Relaxed structures from a DFT study of a Ga vacancy near the interface of pseudomorphic Al0.25Ga0.75N on GaN(0001)

They can include metastable forms and reference structures, such as a clean host or a free molecule. Learned potentials proposed many of the starting structures, and made any amorphous part.

A periodic cell (Al40Ga279N320, charge +2, net moment 1 μB), relaxed in HSE06:
639
Lattice="12.7344 11.0283 0 -12.7344 11.0283 0 0 0 25.7721" pbc="T T T"
N -0.007 1.838 0.711
N -4.787 4.588 0.71
N -1.598 4.589 0.711
N 1.583 4.595 0.718
N 4.77 4.596 0.72
N -6.378 7.348 0.666
N -0.008 7.347 0.673
N -3.194 7.35 0.711
N 3.174 7.355 0.726
N 6.357 7.35 0.681
N -11.149 10.105 0.712
N -7.971 10.107 0.711
N -4.784 10.106 0.712
N -1.604 10.106 0.718
N 1.584 10.103 0.726
N 4.762 10.104 0.729
N 7.951 10.101 0.721
N 11.133 10.103 0.714
N -9.558 12.867 0.669
N -6.375 12.869 0.714
N -3.188 12.862 0.676
N -0.005 12.86 0.726
N 3.174 12.857 0.684
N 6.357 12.861 0.722
N 9.543 12.86 0.668
N -4.783 15.619 0.718
N -1.594 15.615 0.722
N 1.582 15.613 0.724
N 4.766 15.615 0.718
N -3.19 18.377 0.718
N -0.007 18.374 0.672
N 3.174 18.378 0.714
Ga -3.193 3.665 1.328
Ga -0.007 3.672 1.344
Ga 3.177 3.669 1.336
Ga -4.793 6.43 1.327
Ga -1.599 6.429 1.328
Ga 1.579 6.434 1.341
Ga 4.77 6.436 1.345
Ga -9.56 9.187 1.344
Ga -6.379 9.181 1.328
Ga -3.197 9.186 1.342
Ga -0.014 9.178 1.33
Ga 6.358 9.182 1.345
Ga 9.544 9.185 1.349
Ga -11.144 11.947 1.331
Ga -7.972 11.948 1.332
Ga -4.78 11.948 1.332
Ga -1.604 11.946 1.342
Ga 1.588 11.942 1.346
Ga 4.762 11.944 1.348
Ga 7.958 11.944 1.335
Ga 11.132 11.946 1.331
Ga -6.375 14.704 1.35
Ga -3.19 14.696 1.338
Ga 3.175 14.691 1.344
Ga 6.359 14.699 1.346
Ga -4.787 17.461 1.338
Ga -1.593 17.458 1.338
Ga 1.579 17.459 1.336
Ga 4.77 17.459 1.332
Ga -0.007 20.209 1.333
Ga 3.173 9.188 1.359
Ga -0.007 14.696 1.358
N -3.195 3.666 3.288
N -0.007 3.674 3.3
N 3.175 3.676 3.299
N -4.795 6.426 3.287
N -1.606 6.426 3.291
N 1.581 6.439 3.313
N 4.758 6.442 3.314
N -9.562 9.184 3.3
N -6.383 9.182 3.289
N -3.202 9.185 3.3
N -0.024 9.177 3.297
N 3.161 9.193 3.331
N 6.348 9.188 3.315
N 9.54 9.183 3.307
N -11.147 11.945 3.292
N -7.97 11.947 3.293
N -4.784 11.947 3.295
N -1.597 11.94 3.314
N 1.584 11.927 3.323
N 4.76 11.939 3.321
N 7.952 11.94 3.297
N 11.134 11.943 3.292
N -6.379 14.708 3.308
N -3.191 14.697 3.302
N -0.006 14.684 3.322
N 3.172 14.682 3.313
N 6.356 14.696 3.303
N -4.788 17.46 3.302
N -1.597 17.45 3.301
N 1.58 17.45 3.298
N 4.763 17.451 3.294
N -0.009 20.209 3.294
Ga -0.007 1.832 3.923
Ga -4.785 4.588 3.921
Ga -1.606 4.584 3.918
Ga 1.582 4.592 3.927
Ga 4.763 4.598 3.934
Ga -6.384 7.347 3.924
Ga -3.205 7.342 3.914
Ga -0.024 7.343 3.926
Ga 6.359 7.348 3.94
Ga 3.17 7.359 3.949
Ga -11.153 10.106 3.925
Ga -7.972 10.107 3.924
Ga -4.798 10.107 3.919
Ga -1.613 10.096 3.923
Ga 1.552 10.088 3.932
Ga 4.758 10.104 3.949
Ga 7.95 10.104 3.932
Ga 11.136 10.104 3.926
Ga -0.002 12.849 3.95
Ga -9.56 12.865 3.929
Ga -6.379 12.866 3.926
Ga -3.195 12.861 3.932
Ga 6.364 12.86 3.928
Ga 9.545 12.859 3.927
Ga -4.782 15.62 3.931
Ga -1.598 15.613 3.936
Ga 1.584 15.616 3.935
Ga 4.765 15.615 3.929
Ga -3.189 18.372 3.931
Ga -0.008 18.374 3.933
Ga 3.172 18.374 3.926
Ga 3.17 12.851 3.952
N -0.005 1.837 5.883
N -4.786 4.586 5.88
N -1.607 4.581 5.877
N 1.582 4.607 5.89
N 4.761 4.617 5.899
N -6.388 7.346 5.883
N -3.212 7.34 5.872
N -0.036 7.337 5.895
N 3.159 7.396 5.944
N 6.355 7.351 5.902
N -11.153 10.108 5.885
N -7.976 10.112 5.883
N -4.803 10.109 5.878
N -1.626 10.089 5.894
N 1.504 10.058 5.935
N 4.731 10.101 5.941
N 7.943 10.1 5.895
N 11.134 10.103 5.887
N 0.024 12.82 5.945
N 3.156 12.825 5.942
N -9.559 12.875 5.889
N -6.378 12.874 5.888
N -3.184 12.854 5.894
N 6.364 12.858 5.89
N 9.546 12.857 5.885
N -4.778 15.619 5.893
N -1.584 15.598 5.901
N 1.585 15.606 5.899
N 4.76 15.605 5.892
N -3.187 18.367 5.893
N -0.007 18.37 5.891
N 3.17 18.373 5.887
Ga -3.195 3.665 6.515
Ga -0.011 3.673 6.513
Ga 3.173 3.683 6.52
Ga -4.801 6.423 6.51
Ga -1.636 6.408 6.503
Ga 1.567 6.437 6.514
Ga 4.758 6.452 6.534
Ga -9.564 9.187 6.518
Ga -6.392 9.187 6.514
Ga -3.233 9.172 6.503
Ga 3.113 9.235 6.54
Ga 6.356 9.184 6.526
Ga 9.547 9.18 6.52
Ga -11.148 11.946 6.518
Ga -7.97 11.95 6.518
Ga -4.791 11.945 6.514
Ga -1.605 11.926 6.515
Ga 1.594 11.861 6.542
Ga 7.962 11.94 6.521
Ga 11.141 11.942 6.517
Ga 4.789 11.951 6.532
Ga -6.379 14.712 6.521
Ga -3.188 14.694 6.523
Ga 0.006 14.677 6.534
Ga 3.172 14.691 6.524
Ga 6.362 14.7 6.519
Ga -1.593 17.445 6.523
Ga -4.78 17.456 6.524
Ga 1.583 17.452 6.523
Ga 4.758 17.453 6.517
Ga -0.007 20.212 6.519
Ga -0.092 9.14 6.577
N -3.187 3.674 8.473
N -0.003 3.69 8.473
N 3.166 3.712 8.478
N -4.8 6.428 8.466
N -1.629 6.427 8.457
N 1.541 6.512 8.471
N 4.712 6.52 8.495
N -9.559 9.186 8.477
N -6.383 9.191 8.472
N -3.217 9.173 8.46
N 6.342 9.197 8.486
N 9.55 9.176 8.48
N -4.78 11.949 8.472
N -1.557 11.869 8.472
N 7.976 11.941 8.479
N 11.151 11.945 8.474
N -11.142 11.953 8.474
N -7.966 11.96 8.475
N 4.827 11.972 8.488
N 0.038 14.601 8.498
N -6.386 14.732 8.481
N -3.174 14.676 8.48
N 3.176 14.669 8.485
N 6.37 14.709 8.479
N -1.585 17.424 8.481
N 1.586 17.435 8.481
N -4.788 17.459 8.483
N 4.76 17.452 8.474
N -0.001 20.208 8.476
N 2.974 9.484 8.675
N 1.741 11.613 8.674
Ga -0.083 7.438 9.028
Ga -1.565 10.001 9.032
Ga 0.005 1.842 9.11
Ga -4.772 4.6 9.112
Ga -1.599 4.594 9.108
Ga 1.569 4.626 9.109
Ga 4.753 4.631 9.114
Ga -3.219 7.339 9.098
Ga -6.385 7.353 9.107
Ga 6.361 7.358 9.125
Ga -11.147 10.112 9.112
Ga -7.97 10.117 9.111
Ga -4.796 10.113 9.107
Ga 7.973 10.108 9.118
Ga 11.148 10.106 9.113
Ga -3.178 12.834 9.108
Ga -9.557 12.884 9.108
Ga -6.376 12.879 9.109
Ga 6.421 12.889 9.127
Ga 9.568 12.866 9.112
Ga -4.771 15.617 9.115
Ga -1.578 15.584 9.116
Ga 1.595 15.605 9.128
Ga 4.78 15.626 9.117
Ga -3.178 18.362 9.116
Ga -0.001 18.37 9.113
Ga 3.173 18.376 9.114
Ga 3.101 7.393 9.161
Ga 4.845 10.186 9.163
Ga -0.007 12.769 9.162
Ga 3.286 12.879 9.16
N 2.004 10.345 9.282
N 1.767 10.208 10.68
N 0.011 7.383 10.993
N -1.561 10.108 10.999
N 0.008 1.846 11.066
N -4.761 4.607 11.067
N -1.585 4.61 11.061
N 1.595 4.62 11.059
N 4.774 4.614 11.066
N -6.364 7.361 11.059
N -3.183 7.356 11.052
N 3.186 7.37 11.078
N 6.376 7.359 11.071
N -11.141 10.117 11.068
N -7.954 10.119 11.066
N -4.77 10.117 11.06
N 4.834 10.14 11.087
N 7.978 10.116 11.071
N 11.155 10.114 11.068
N -9.548 12.881 11.06
N -6.363 12.872 11.064
N -3.168 12.857 11.055
N 0.018 12.851 11.08
N 3.238 12.894 11.081
N 6.398 12.878 11.078
N 9.568 12.875 11.064
N -4.764 15.622 11.068
N -1.581 15.613 11.068
N 1.604 15.622 11.077
N 4.788 15.635 11.07
N -3.175 18.374 11.07
N 0.004 18.379 11.065
N 3.186 18.381 11.069
Ga -0.024 9.177 11.627
Ga -3.174 3.682 11.71
Ga 0.005 3.683 11.694
Ga 3.185 3.685 11.706
Ga -4.777 6.442 11.707
Ga -1.593 6.444 11.686
Ga 1.584 6.445 11.698
Ga 4.793 6.437 11.716
Ga -9.548 9.197 11.697
Ga -6.366 9.196 11.706
Ga -3.184 9.19 11.674
Ga 3.263 9.199 11.655
Ga 6.414 9.186 11.729
Ga 9.571 9.188 11.701
Ga -1.592 11.94 11.7
Ga -11.135 11.955 11.708
Ga -7.96 11.957 11.706
Ga -4.773 11.953 11.705
Ga 1.641 12.01 11.668
Ga 4.824 11.975 11.745
Ga 7.989 11.955 11.719
Ga 11.155 11.952 11.711
Ga -6.364 14.71 11.696
Ga -3.177 14.697 11.708
Ga 0.009 14.713 11.706
Ga 3.205 14.738 11.729
Ga 6.385 14.721 11.707
Ga -4.764 17.458 11.714
Ga -1.581 17.459 11.71
Ga 1.594 17.47 11.714
Ga 4.783 17.476 11.712
Ga 0.008 20.218 11.71
N 0.008 3.686 13.638
N -1.546 6.469 13.641
N 1.566 6.464 13.645
N -9.544 9.195 13.643
N -3.165 9.2 13.618
N 0.041 9.181 13.576
N 3.184 9.215 13.585
N 9.56 9.191 13.646
N -1.611 11.963 13.648
N 1.642 11.955 13.611
N -6.364 14.712 13.64
N 0.011 14.701 13.643
N 6.378 14.713 13.649
N -3.173 3.652 13.666
N 3.188 3.653 13.662
N -4.796 6.46 13.663
N 4.809 6.463 13.665
N -6.358 9.163 13.663
N 6.379 9.16 13.676
N -11.106 11.971 13.665
N -7.984 11.972 13.664
N -4.738 11.971 13.66
N 4.765 11.975 13.681
N 8.003 11.97 13.674
N 11.122 11.97 13.668
N -3.175 14.669 13.663
N 3.194 14.676 13.675
N -4.799 17.481 13.669
N -1.554 17.476 13.667
N 1.568 17.481 13.67
N 4.813 17.485 13.668
N 0.007 20.186 13.668
Al 0.013 7.366 14.246
Ga 0.009 1.847 14.287
Ga -4.765 4.605 14.291
Ga -1.579 4.607 14.28
Ga 1.595 4.602 14.283
Ga 4.781 4.6 14.288
Al -6.36 7.36 14.273
Ga -3.175 7.363 14.276
Ga 3.188 7.367 14.269
Al 6.378 7.355 14.28
Ga -11.134 10.114 14.288
Ga -7.955 10.115 14.286
Ga -4.764 10.115 14.279
Ga -1.579 10.114 14.264
Ga 1.611 10.119 14.276
Ga 4.789 10.117 14.285
Ga 7.978 10.114 14.298
Ga 11.151 10.113 14.291
Al -9.546 12.873 14.271
Ga -6.363 12.874 14.285
Al -3.178 12.868 14.269
Ga 0.01 12.867 14.272
Al 3.2 12.874 14.27
Ga 6.39 12.881 14.302
Al 9.565 12.875 14.277
Ga -4.771 15.624 14.288
Ga -1.584 15.623 14.29
Ga 1.597 15.63 14.295
Ga 4.79 15.633 14.297
Ga -3.174 18.383 14.291
Al 0.006 18.384 14.276
Ga 3.19 18.389 14.29
N 0.007 7.37 16.138
N 0.006 1.881 16.24
N -4.799 4.584 16.242
N -1.554 4.59 16.233
N 1.567 4.59 16.234
N 4.81 4.585 16.239
N -6.361 7.357 16.165
N -3.176 7.394 16.228
N 3.187 7.401 16.221
N 6.373 7.356 16.169
N -11.107 10.097 16.241
N -7.983 10.097 16.239
N -4.735 10.095 16.232
N -1.607 10.092 16.215
N 1.629 10.097 16.219
N 4.747 10.094 16.233
N 7.995 10.096 16.247
N 11.118 10.096 16.244
N -9.546 12.874 16.164
N -6.361 12.906 16.238
N -3.174 12.867 16.16
N 0.012 12.899 16.223
N 3.185 12.867 16.158
N 6.375 12.906 16.249
N 9.558 12.874 16.169
N -4.799 15.608 16.241
N -1.555 15.605 16.241
N 1.567 15.608 16.244
N 4.812 15.609 16.247
N -3.178 18.417 16.244
N 0.005 18.383 16.168
N 3.189 18.419 16.243
Ga -3.175 3.676 16.848
Al 0.005 3.684 16.84
Ga 3.187 3.674 16.847
Ga -4.776 6.445 16.846
Ga -1.576 6.448 16.839
Ga 1.588 6.449 16.837
Ga 4.786 6.444 16.845
Al -9.546 9.195 16.844
Ga -6.361 9.187 16.845
Al -3.175 9.195 16.834
Ga 0.008 9.188 16.845
Al 3.189 9.195 16.842
Al 9.558 9.193 16.849
Ga -11.13 11.957 16.848
Ga -7.962 11.957 16.847
Ga -4.762 11.955 16.845
Ga -1.591 11.953 16.84
Ga 1.606 11.955 16.849
Ga 4.774 11.955 16.848
Ga 11.143 11.956 16.85
Al -6.363 14.709 16.844
Ga -3.178 14.697 16.849
Al 0.006 14.705 16.842
Ga 6.373 9.185 16.851
Ga 7.976 11.957 16.855
Ga 3.189 14.699 16.851
Al 6.375 14.711 16.85
Ga -4.776 17.467 16.852
Ga -1.579 17.467 16.851
Ga 1.589 17.47 16.852
Ga 4.788 17.472 16.851
Ga 0.006 20.214 16.85
N 0.003 3.682 18.731
N -9.548 9.192 18.735
N -3.177 9.195 18.725
N 3.184 9.195 18.73
N 9.553 9.191 18.739
N -6.366 14.708 18.735
N 0.003 14.702 18.733
N 6.371 14.707 18.739
N -3.179 3.643 18.803
N 3.185 3.644 18.801
N -4.803 6.457 18.801
N -1.554 6.459 18.794
N 1.561 6.459 18.793
N 4.807 6.457 18.8
N -6.363 9.156 18.8
N 0.005 9.158 18.796
N 6.368 9.156 18.804
N -11.108 11.969 18.803
N -7.989 11.97 18.802
N -4.74 11.969 18.799
N -1.619 11.966 18.795
N 1.627 11.966 18.8
N 4.745 11.967 18.802
N 7.994 11.968 18.808
N 11.113 11.969 18.805
N -3.181 14.668 18.803
N 3.186 14.666 18.804
N -4.806 17.482 18.806
N -1.557 17.48 18.806
N 1.562 17.48 18.806
N 4.811 17.482 18.805
N 0.003 20.182 18.805
Ga 0.003 1.85 19.409
Ga -4.778 4.595 19.41
Ga -1.581 4.597 19.407
Ga 1.587 4.597 19.407
Ga 4.784 4.595 19.41
Al -6.364 7.356 19.407
Ga -3.179 7.365 19.406
Al 0.003 7.356 19.406
Ga 3.185 7.364 19.41
Al 6.368 7.354 19.41
Ga -11.134 10.108 19.41
Ga -7.963 10.108 19.408
Ga -4.765 10.108 19.406
Ga -1.596 10.108 19.409
Ga 1.602 10.107 19.414
Ga 4.77 10.108 19.413
Ga 7.968 10.107 19.414
Ga 11.139 10.107 19.412
Al -9.549 12.87 19.407
Ga -6.365 12.877 19.409
Al -3.181 12.867 19.407
Ga 0.002 12.875 19.412
Al 3.186 12.867 19.412
Ga 6.37 12.876 19.413
Al 9.554 12.87 19.41
Ga -4.78 15.621 19.412
Ga -1.582 15.619 19.412
Ga 1.587 15.619 19.412
Ga 4.784 15.621 19.413
Ga -3.181 18.389 19.414
Al 0.002 18.381 19.411
Ga 3.185 18.391 19.411
N -6.368 7.353 21.297
N 0 7.355 21.296
N 6.365 7.353 21.3
N -9.551 12.869 21.297
N -3.183 12.866 21.297
N 3.182 12.864 21.301
N 9.549 12.867 21.3
N -0.001 18.379 21.301
N -0.001 1.878 21.367
N -4.809 4.577 21.368
N -1.56 4.579 21.365
N 1.559 4.58 21.365
N 4.807 4.579 21.368
N -3.183 7.391 21.364
N 3.182 7.392 21.368
N -11.112 10.091 21.367
N -7.992 10.092 21.366
N -4.743 10.092 21.365
N -1.624 10.091 21.366
N 1.623 10.091 21.37
N 4.741 10.091 21.371
N 7.989 10.09 21.371
N 11.109 10.091 21.369
N -6.367 12.905 21.367
N 0 12.902 21.369
N 6.364 12.902 21.371
N -4.808 15.605 21.37
N -1.56 15.603 21.37
N 1.558 15.602 21.37
N 4.805 15.604 21.37
N -3.185 18.417 21.371
N 3.182 18.417 21.369
Ga -3.184 3.668 21.97
Al 0 3.678 21.971
Ga 3.182 3.669 21.971
Ga -4.784 6.438 21.969
Ga -1.585 6.439 21.97
Ga 1.583 6.439 21.973
Ga 4.781 6.439 21.975
Al -9.552 9.19 21.971
Ga -6.369 9.182 21.969
Al -3.185 9.191 21.971
Ga -0.002 9.182 21.974
Al 3.182 9.19 21.978
Ga 6.365 9.181 21.976
Al 9.549 9.19 21.975
Ga -11.136 11.953 21.97
Ga -7.968 11.953 21.97
Ga -4.769 11.952 21.971
Ga -1.6 11.952 21.974
Ga 1.598 11.951 21.977
Ga 4.766 11.951 21.977
Ga 7.965 11.951 21.974
Ga 11.135 11.952 21.971
Al -6.369 14.705 21.974
Ga -3.184 14.695 21.974
Al -0.001 14.703 21.977
Ga 3.182 14.694 21.976
Al 6.365 14.704 21.974
Ga -4.785 17.466 21.975
Ga -1.586 17.464 21.974
Ga 1.583 17.464 21.974
Ga 4.781 17.465 21.971
Ga -0.001 20.209 21.972
N -3.188 3.634 23.928
N 3.179 3.638 23.93
N -0.003 3.676 23.866
N -4.815 6.451 23.927
N -1.562 6.452 23.929
N 1.554 6.453 23.932
N 4.804 6.454 23.935
N -6.372 9.149 23.927
N -0.005 9.15 23.934
N 6.36 9.149 23.936
N -9.556 9.188 23.866
N -3.188 9.19 23.866
N 3.178 9.189 23.875
N 9.545 9.188 23.871
N -11.112 11.966 23.928
N -7.997 11.967 23.928
N -4.745 11.967 23.93
N -1.629 11.966 23.933
N 1.621 11.964 23.937
N 4.735 11.963 23.937
N 7.987 11.964 23.933
N 11.105 11.965 23.929
N -6.372 14.705 23.869
N -3.188 14.663 23.933
N -0.004 14.699 23.873
N 3.178 14.659 23.936
N 6.361 14.7 23.87
N -4.816 17.48 23.935
N -1.562 17.477 23.933
N 1.553 17.476 23.933
N 4.804 17.477 23.93
N -0.004 20.176 23.93
Ga -0.004 1.841 24.527
Ga -4.785 4.59 24.526
Ga -1.592 4.59 24.527
Ga 1.583 4.592 24.531
Ga 4.775 4.593 24.533
Al -0.005 7.349 24.541
Al -6.374 7.35 24.536
Ga -3.19 7.355 24.526
Ga 3.178 7.356 24.537
Al 6.361 7.351 24.547
Ga -11.143 10.105 24.528
Ga -7.969 10.106 24.527
Ga -4.778 10.106 24.527
Ga -1.603 10.106 24.531
Ga 1.591 10.104 24.537
Ga 4.766 10.105 24.539
Ga 7.958 10.103 24.534
Ga 11.134 10.104 24.53
Al -9.555 12.866 24.538
Ga -6.372 12.871 24.529
Al -3.188 12.864 24.543
Ga -0.005 12.868 24.537
Al 3.178 12.862 24.549
Ga 6.362 12.868 24.535
Al 9.546 12.863 24.538
Ga -4.784 15.619 24.533
Ga -1.591 15.617 24.535
Ga 1.583 15.617 24.536
Ga 4.774 15.617 24.532
Ga -3.188 18.383 24.533
Al -0.005 18.377 24.541
Ga 3.178 18.383 24.529
